Calculated properties

According to vdW-DF3-opt2, SnGaInCdAs₄ (space group No. 82) has an energy relative to the composition-weighted average of CdIn₂SnAs₄ and CdGa₂SnAs₄ in their I-42m forms of -2.511 meV atom⁻¹.